Simulation summary

Calculations on the reaction MoOCl4 → MoOCl4* (in which the surface's O-H bond parts) on amorphous HfO2 surface bearing 6.7 OH groups per nm² (1.19 nm² cell) with rev-vdW-DF2//r²SCAN+rVV10 (remark: r2SCAN+rVV10 missed its lab check on barriers; a structure isn't fully relaxed; its electronic state is in doubt; one patch of a glass that a learned potential made; other bonds change too) yield an apparent activation energy relative to the separated reactants of -0.16 eV.